Within a mean-field microkinetic model on RPBE//rev-vdW-DF2 (worse than guessing on published processes), ruthenium thermal ALD on Ru(10-15), metal precursor Ru(C5H5)2, co-reactant H2O (doses: 10 Pa for 2 s then 100 Pa for 10 s, with 5 s purges) (remark: this model missed its lab check; every site acts as a step edge in the model; the precursor already loosens a ligand as it lands; the model has no sink for the precursor's carbon, so any that stays limits growth; no sign that the precursor is stable) is found to have an upper bound of the ALD temperature window, 50–400 °C scan of 400 °C.
Within a mean-field microkinetic model on optB88-vdW//rev-vdW-DF2 (worse than guessing on published processes), rhodium thermal ALD on a Rh(111) substrate with [Rh(hfac)(CO)2] as precursor and O2 and NH3 as first and second co-reactants (doses: 10 Pa for 2 s then 100 Pa for 10 s then 100 Pa for 10 s, with 5 s purges, hfac: hexafluoroacetylacetonate) (remark: this model missed its lab check; the model has no sink for the precursor's carbon, so any that stays limits growth; no sign that the precursor is stable) is found to have an upper bound of the ALD temperature window, 50–400 °C scan of 400 °C.
Within a mean-field microkinetic model on rev-vdW-DF2 (worse than guessing on published processes), Ir-on-Ir(111) thermal ALD with an Ir(EtCp)(1,3-cyclohexadiene) half-cycle followed by the N2H4 half-cycle (doses: 10 Pa for 2 s then 100 Pa for 10 s, with 5 s purges, chd: 1,3-cyclohexadiene) (remark: this model missed its lab check; the model has no sink for the precursor's carbon, so any that stays limits growth; no sign that the precursor is stable; the precursor may go on decomposing, so the real window may end far lower; the film may be impure) is found to have an upper bound of the ALD temperature window, 50–400 °C scan of 400 °C.
Mo deposition on a Mo(321) substrate by thermal ALD with sequential exposures to (η5-C5H5)2MoH2 and O2 (doses: 10 Pa for 2 s then 100 Pa for 10 s, with 5 s purges) was studied in a mean-field microkinetic model on RPBE//rev-vdW-DF2 (worse than guessing on published processes) (remark: this model missed its lab check; every site acts as a step edge in the model; the precursor already loosens a ligand as it lands; the model has no sink for the precursor's carbon, so any that stays limits growth; no sign that the precursor is stable; saturation is unsure, as dense layers rebuild the surface; near this end, the outcome rests on a by-product's vapour pressure, which is very unsure; near this end, etching may be this functional's error), where its upper bound of the ALD temperature window, 50–400 °C scan equals 325 °C.
the NbSi2 film grown by thermal ALD from sequential NbI5 and Si2H6 exposures, in that order, on Si-terminated NbSi2(10-12) (doses: 10 Pa for 2 s then 100 Pa for 10 s, with 5 s purges) was studied in a mean-field microkinetic model on optB88-vdW//rev-vdW-DF2 (worse than guessing on published processes) (remark: this model missed its lab check; some by-products' volatility is assumed; saturation is unsure, as dense layers rebuild the surface; a dose's limit may be the assumed depth at some temperatures; near this end, the outcome rests on a by-product's vapour pressure, which is very unsure), where its upper bound of the ALD temperature window, 50–400 °C scan equals 175 °C.
thermal ALD of NiSi2 on Si-terminated NiSi2(111) from Ni(tmeda)Cl2, then SiH3N(CH3)2 (doses: 10 Pa for 2 s then 100 Pa for 10 s, with 5 s purges, tmeda: tetramethylethylenediamine) was studied in a mean-field microkinetic model on optB88-vdW//rev-vdW-DF2 (worse than guessing on published processes) (remark: this model missed its lab check; growth from the precursor alone may be false; the model has no sink for the precursor's carbon, so any that stays limits growth; no sign that the precursor is stable; some by-products' volatility is assumed; saturation is unsure, as dense layers rebuild the surface; a dose's limit may be the assumed depth at some temperatures), where its upper bound of the ALD temperature window, 50–400 °C scan equals 400 °C.
Within a mean-field microkinetic model on r²SCAN+rVV10//rev-vdW-DF2 (worse than guessing on published processes), thermal ALD of CoAl on Al/Co-terminated CoAl(110) from Co(EtCp)2, then Al(CH3)2Cl, then H2 (doses: 10 Pa for 2 s then 100 Pa for 10 s then 100 Pa for 10 s, with 5 s purges) (remark: this model missed its lab check; the model has no sink for the precursor's carbon, so any that stays limits growth; no sign that the precursor is stable; the slab's lower magnetic state isn't used) is found to have an upper bound of the ALD temperature window, 50–400 °C scan of 400 °C.
Within a mean-field microkinetic model on rev-vdW-DF2 (worse than guessing on published processes), the thermal ALD process for MoSi2 with Mo(C6H6)2 as the first precursor and SiH2I2 as the second reactant on Si-terminated tetragonal MoSi2(112) (doses: 10 Pa for 2 s then 100 Pa for 10 s, with 5 s purges) (remark: this model missed its lab check; the model has no sink for the precursor's carbon, so any that stays limits growth; no sign that the precursor is stable; some by-products' volatility is assumed; saturation is unsure, as dense layers rebuild the surface; rests on which adsorbates are assumed to crowd each other; the precursor may go on decomposing, so the real window may end far lower; the film may be impure) is found to have an upper bound of the ALD temperature window, 50–400 °C scan of 400 °C.